DFT results

- CaAu2F8 (Pnnm): r2SCAN shifted to the HSE06 gap energy at which direct absorption first reaches 1 per micrometre 4.78 eV, calculated offset of the absorption onset above the band gap 0.04 eV, energy at which direct absorption first reaches 10 per micrometre 6.46 eV, absorption coefficient at 589 nm from direct transitions 0.00 per μm, ideal solar conversion efficiency of a 0.5 micron thick PV cell without phonon-assisted absorption 0.0 %
- SrCaMg2Cl8 (P2/m): r2SCAN+rVV10 shifted to the HSE06 gap energy at which direct absorption first reaches 1 per micrometre 6.22 eV, calculated offset of the absorption onset above the band gap 0.12 eV, energy at which direct absorption first reaches 10 per micrometre 7.42 eV, absorption coefficient at 589 nm from direct transitions 0.00 per μm, ideal solar conversion efficiency of a 0.5 micron thick PV cell without phonon-assisted absorption 0.0 %
- Mn4(C2O4)(PO4)2·2H2O (P21/c): r2SCAN+U+rVV10 shifted to the HSE06 gap energy at which direct absorption first reaches 1 per micrometre 4.30 eV, calculated offset of the absorption onset above the band gap 0.62 eV, energy at which direct absorption first reaches 10 per micrometre 6.41 eV, absorption coefficient at 589 nm from direct transitions 0.00 per μm, ideal solar conversion efficiency of a 0.5 micron thick PV cell without phonon-assisted absorption 0.2 %
- NaAgSnCl4 (Imma): r2SCAN+rVV10 shifted to the HSE06 gap energy at which direct absorption first reaches 1 per micrometre 3.74 eV, calculated offset of the absorption onset above the band gap 0.17 eV, energy at which direct absorption first reaches 10 per micrometre 4.23 eV, absorption coefficient at 589 nm from direct transitions 0.00 per μm, ideal solar conversion efficiency of a 0.5 micron thick PV cell without phonon-assisted absorption 0.4 %
- Rb2PoBr6 (I4/m): r2SCAN+rVV10 shifted to the HSE06 gap energy at which direct absorption first reaches 1 per micrometre 3.55 eV, calculated offset of the absorption onset above the band gap 0.29 eV, energy at which direct absorption first reaches 10 per micrometre 3.62 eV, absorption coefficient at 589 nm from direct transitions 0.00 per μm, ideal solar conversion efficiency of a 0.5 micron thick PV cell without phonon-assisted absorption 1.0 %
- Rb2BrF (P4/nmm): r2SCAN+rVV10 shifted to the HSE06 gap energy at which direct absorption first reaches 1 per micrometre 5.58 eV, calculated offset of the absorption onset above the band gap 0.01 eV, energy at which direct absorption first reaches 10 per micrometre 6.11 eV, absorption coefficient at 589 nm from direct transitions 0.00 per μm, ideal solar conversion efficiency of a 0.5 micron thick PV cell without phonon-assisted absorption 0.0 %
- CsKU2O7 (P4/mmm): r2SCAN shifted to the HSE06 gap + spin-orbit coupling energy at which direct absorption first reaches 1 per micrometre 3.63 eV, calculated offset of the absorption onset above the band gap 0.70 eV, energy at which direct absorption first reaches 10 per micrometre 4.15 eV, absorption coefficient at 589 nm from direct transitions 0.00 per μm, ideal solar conversion efficiency of a 0.5 micron thick PV cell without phonon-assisted absorption 0.9 %
- TlRhF4 (C2/c): r2SCAN shifted to the HSE06 gap energy at which direct absorption first reaches 1 per micrometre 2.77 eV, calculated offset of the absorption onset above the band gap 0.15 eV, energy at which direct absorption first reaches 10 per micrometre 3.38 eV, absorption coefficient at 589 nm from direct transitions 0.00 per μm, ideal solar conversion efficiency of a 0.5 micron thick PV cell without phonon-assisted absorption 7.0 %